TlVN₂ (No. 227) was studied in PBEsol, where its volume equals 17.2 Å³ per atom.
HgGaCl₄ (No. 2) (+2.4% uniaxial strain along [100], other dimensions held) was studied in rev-vdW-DF2, where its theoretical band gap equals 2.57 eV.
Ti₂RuSi₂ (No. 127) was studied in HSE06 (remark: doubtful: it includes the strain energy of another functional's geometry), where its formation energy equals -0.91 eV per atom.
Within HSE06, Sr₂SnO₄ (No. 70) is found to have an onset of strong absorption (10 per μm) of 4.909 eV, a reflectance at 589 nm of 8.187 %, a refractive index at 589 nm of 1.802, an extinction coefficient at 589 nm of 0.000, a refractive index at 193 nm of 2.044 and an extinction coefficient at 193 nm of 0.564.